DFT results

Q: What does HISS give for interstitial Ir in monoclinic HfO2 in P21/c (net spin 1 μB at charge +2 and 0 μB at charge +1) (remark: the host also self-traps holes; from an extrapolated curve; such barriers missed their lab check, and real ones can be far lower)?
A: The classical barrier to hole trapping by the defect in charge state +1, from configuration-coordinate curves is 1.20 eV.

Q: What does DD-r²SCAN give for substitutional selenium on the nitrogen site (Se_N) in β-Si3N4 (N site surrounded by 3 Si atoms averaging 1.74 Å away, m_tot(q = +1) = 0 μB, m_tot(q = 0) = 1 μB, q = 0 not in its ground-state configuration) (remark: one charge is never the lowest (negative U); such barriers missed their lab check, and real ones can be far lower)?
A: The classical barrier to hole trapping by the defect in charge state 0, from configuration-coordinate curves is 1.83 eV.

Task: estimate the HSE06 hybrid DFT result for interstitial germanium (Ge_i) in Si (total magnetization (μB): 0 for q = +2, 1 for q = +1) (remark: one charge is never the lowest (negative U); such barriers missed their lab check, and real ones can be far lower).
Answer: classical barrier to hole trapping by the defect in charge state +1, from configuration-coordinate curves 0.26 eV

Task: estimate the HISS result for nitrogen on the gallium site (N_Ga) in Ga1 N1 (spin magnetic moments of 0 and 1 μB in charge states 0 and -1, respectively, metastable in charge state 0) (remark: such barriers missed their lab check, and real ones can be far lower).
Answer: classical activation energy for electron capture at charge 0, from the CC diagram 0.31 eV, Marcus-theory energy barrier to electron capture, initial charge 0 0.14 eV and Marcus activation energy for hole capture by the defect in charge state -1 0.70 eV